First-principles data

Task: estimate the r2SCAN meta-GGA result for an O atom (bonded to 1 In, 2 Ga and 1 Zn; 2.86 Å from the defect) at interstitial H (charge -1; as H on metal; nearest metals Ga at 1.6 Å, Ga at 3.3 Å, Zn at 3.5 Å, Zn at 3.5 Å and Ga at 3.6 Å) in amorphous InGaZnO4 of low density (4.75 g/cm³) (remark: not checked against measurements; a learned potential made the glass; usually not the lowest form at this charge; includes a lasting rearrangement of the glass; without the cell's charged background, about 0.2 eV higher per unit of positive charge; with the core hole its sign may differ).
Answer: initial-state oxygen 1s core-electron binding energy minus its mean value in the film without defects 0.08 eV and initial-state O 1s core-level shift (CLS) from the same atom's binding energy in the pristine structure 0.14 eV